DFT results

the dissociation of Al(N(CH3)2)Cl* into Al(N(CH3)2)* and Cl* on Al/Ir-terminated IrAl(110) was studied in r²SCAN+rVV10//rev-vdW-DF2 (remark: this method puts whole depositions too far uphill), where its reaction energy (each species adsorbed separately) equals 0.65 eV.
CH3CH(CH3)OH(a) → CH3C(CH3)OH(a) + H(a) on the W(110) facet was studied in optB88-vdW//rev-vdW-DF2 (remark: not checked against measurements), where its reaction energy (each species adsorbed separately) equals -0.24 eV.
the Langmuir–Hinshelwood step cyclo[C(CHCH3)CHCH(O)CHCH](a) + O(a) → cyclo[C(CCH3)CHCH(O)CHCH](a) + OH(a) over Ru(10-11) was studied in rev-vdW-DF2 (remark: not checked against measurements), where its reaction energy (each species adsorbed separately) equals 0.36 eV.
the reaction cyclo[CH(Si)CHCHCHCH]* → (Cp)* + Si* on Si-terminated Mo3Si(110) was studied in rev-vdW-DF2 (remark: not checked against measurements), where its reaction energy (each species adsorbed separately) equals -0.42 eV.
The reaction CHO2* + H* → H2 + CO2* at a full inhibitor layer of HCOOH (bound by HCOOH + NH2* → CHO2* + NH3; 4.3 per nm²) on a-Si3N4 with 4.3 NH2/nm² and 4.3 NH/nm² (A = 1.16 nm² per cell) was studied in r²SCAN+rVV10 (remark: this method missed its lab check on layers' densities and losses; its edge-sharing tetrahedra may be unusually reactive; one patch of a glass that a learned potential made; the gaseous product is hardly bound there; the slab has a lower form), where its reaction energy (to the adsorbed products) equals 3.15 eV.
the elementary step CHC* → CH* + C* on TaSi2(10-12) with Si termination was studied in RPBE//rev-vdW-DF2 (remark: not checked against measurements; the surface itself rearranges), where its reaction energy (each species adsorbed separately) equals 0.55 eV.
the reaction Ti(CH3)(Cp)* → Ti(Cp)* + CH3* on Si-terminated TiSi(210) (axes b < c < a) was studied in RPBE//rev-vdW-DF2 (remark: this method puts whole depositions too far uphill), where its reaction energy (each species adsorbed separately) equals 0.64 eV.
Within r²SCAN+rVV10, the reaction B-O + NH3 → B-NH2 + H-O of one molecule with one B-O bond in borophosphosilicate glass (Si28B6P4O75, B:P:Si = 3:2:14) (attack on B with 3 O ligands, at one bond of length 1.37 Å selected for a low TS, leaving O attached to 1 B and 1 Si at 144° relative to the bond) (remark: this method missed its lab check on reaction energies; the glass is a bond-switching model) is found to have a reaction energy (from the free gas and the empty glass, negative if favourable) of 0.23 eV.
the decomposition of adsorbed AlH(N(CH3)3) into adsorbed Al(N(CH3)3) and an adsorbed H atom on Pt(111) was studied in optB88-vdW//rev-vdW-DF2 (remark: this method puts whole depositions too far uphill; a pose with a barely broken bond is lower), where its reaction energy (each species adsorbed separately) equals -0.66 eV.
Within PBE0-D3(BJ) on r²SCAN+rVV10 geometries, the reaction Si-C + H2S → Si-SH + H-C of one molecule with one Si-C bond in non-crystalline SiCN hydrogenated to 39 at.% H (cell formula Si36N22C28H54) (attack at the Si of one SiN2C2 unit, 1.84 Å bond taken as typical, leaving C attached to 2 H and 2 Si at 106°, 113° and 114° to this bond) (remark: the same calculation in r2SCAN+rVV10 missed its lab check on reaction energies; the glass is a bond-switching model) is found to have a reaction energy (from the free gas and the empty glass, negative if favourable) of 0.51 eV.
scission of surface-bound CHCHCCCH into surface-bound CHCHC and CHC on the Ni/Si termination of NiSi(111) was studied in RPBE//rev-vdW-DF2 (remark: not checked against measurements), where its reaction energy (each species adsorbed separately) equals 0.55 eV.
Within RPBE//rev-vdW-DF2, the reaction Al(C2H5)(Cp)* → Al(Cp)* + C2H5* on Al-terminated Al3Ti(110) (remark: this method puts whole depositions too far uphill) is found to have a reaction energy (each species adsorbed separately) of -0.29 eV.